We ran r²SCAN on S diffusion along the Σ9 (114)[1-10] symmetric tilt grain boundary in bcc Mo (remark: this method missed its lab check; may depend on the cell's width) and found that its energy barrier for S interstitial or interstitialcy migration along [22-1] is 3.12 eV.